Formula, Space group, Theory, Density [g/cm³], Energy above competing phases [meV/atom], Cohesive energy [eV/atom], States at Fermi level [per eV per atom]
intermetallic Co₃Ni₃Pt₂, "R3̄m, No. 166", PBE, 12.58, 18, 5.11, 1.02